Task: estimate the TASK result for Pt on Si's site near the interface of SiO2 on Si(001) (model 3) (3.4 Å into the Si from interface 1) (remark: one site in one model; shallow levels aren't counted).
Answer: most stable defect charge state with the Fermi energy at the top of the silicon valence band 0.00 e and stable charge state at the Si CBM -1 e

Q: What does TASK give for V_Si near the Si3N4/Si(001) interface (Si side of interface 1, 2.5 Å in, site bound to 4 Si) (remark: one site in one model; shallow levels aren't counted; includes a wider rearrangement of the stack; the carrier is trapped on other atoms nearby; its rebonding leaves an atom further out short of a bond)?
A: The most stable defect charge state with the Fermi energy at the top of the silicon valence band is 1 e and the stable charge state at the Si CBM is -2 e.

Q: What does HISS give for interstitial hydrogen near the interface between Al2O3 and Si(001) (interface 1 (upper (001) face of Si, against Al2O3), 3.7 Å deep in Si, 2 bonded Si neighbours when charged +1, 1 when charged -1) (remark: one site in one model; shallow levels aren't counted; its depth differs with its charge)?
A: The most stable defect charge state with the Fermi energy at the top of the silicon valence band is 1 e and the stable charge state at the Si CBM is -1 e.

Q: What does HISS give for V_O defect in the interface region of Si4O5N2 on Si(001) (4.7 Å from interface 1 on the amorphous Si4O5N2 side) (remark: one site in one model; shallow levels aren't counted; the defect moves or rebonds away from this site; its rebonding leaves an atom further out short of a bond)?
A: The most stable defect charge state with the Fermi energy at the top of the silicon valence band is 1 e and the stable charge state at the Si CBM is 0.00 e.

Q: What does r2SCAN meta-GGA give for interstitial hydrogen near the interface between HfSiO4 and Si(001) (0.2 Å into a-HfSiO4 from interface 2, where HfSiO4 meets the lower (001) face of Si, +1 charge: 1 O neighbour(s), -1 charge: 1 Si neighbour(s)) (remark: one site in one model; shallow levels aren't counted; its depth differs with its charge)?
A: The most stable defect charge state with the Fermi energy at the top of the silicon valence band is 1 e and the stable charge state at the Si CBM is -1 e.

Q: What does HISS give for an O vacancy near the interface in Hf0.5Zr0.5O2/SiO2/Si(001) (in amorphous Hf0.5Zr0.5O2, 1.7 Å from the first SiO2/Hf0.5Zr0.5O2 interface (interface 2), site coordinated by 3 Hf) (remark: one site in one model; shallow levels aren't counted; a lower structure may be missing)?
A: The most stable defect charge state with the Fermi energy at the top of the silicon valence band is 2 e and the stable charge state at the Si CBM is 0.00 e.